Simulation summary

Crystal  Symmetry  Functional  Remark  ΔE$_{mix}$ vs. P6/mmm TiB$_2$ and P6/mmm TiGa$_2$ [meV/atom]
B$_3$GaTi$_2$  Imm2, orthorhombic  AM05  doubtful: it includes the strain energy of another functional's geometry  333.7